MoNb3O12PbRb in R3m | r2SCAN, static, by perturbation theory | powder-averaged static SHG coefficient: 19.71 pm/V | largest static nonlinear optical coefficient d for parallel polarisations: 25.24 pm/V
Zn2GeS4 in I-42m | r2SCAN, static, by perturbation theory | powder-averaged static SHG coefficient: 15.12 pm/V | largest static nonlinear optical coefficient d for parallel polarisations: 20.66 pm/V
AsGaSeSi in R3m | r2SCAN, static, by perturbation theory | powder-averaged static SHG coefficient: 22.54 pm/V | largest static nonlinear optical coefficient d for parallel polarisations: 30.97 pm/V
Zn2(BF4)As in Cc | r2SCAN, static, by perturbation theory | powder-averaged static SHG coefficient: 3.66 pm/V | largest static nonlinear optical coefficient d for parallel polarisations: 6.52 pm/V
AlAs2Ga9Se2SiTe11Zn2 in P1 | r2SCAN, static, by perturbation theory | powder-averaged static SHG coefficient: 42.00 pm/V | largest static nonlinear optical coefficient d for parallel polarisations: 61.29 pm/V
KP2S6Sb in P1 | r2SCAN, static, by perturbation theory | powder-averaged static SHG coefficient: 21.12 pm/V | largest static nonlinear optical coefficient d for parallel polarisations: 50.41 pm/V
Cd2GeTe4 in I-4 | r2SCAN, static, by perturbation theory | powder-averaged static SHG coefficient: 167.67 pm/V | largest static nonlinear optical coefficient d for parallel polarisations: 229.09 pm/V
Al3Ge3INa4O12 sodalite | r2SCAN, static, by perturbation theory | powder-averaged static SHG coefficient: 0.64 pm/V | largest static nonlinear optical coefficient d for parallel polarisations: 0.88 pm/V